DFT results

orthorhombic BaCaBe₄P₄ in Cmmm
functional: DFT-r2SCAN
calculated direct band gap: 0.98 eV

tetragonal Tl₂CdGeS₄ in I-42m
functional: DFT-HSE06
calculated direct band gap: 1.47 eV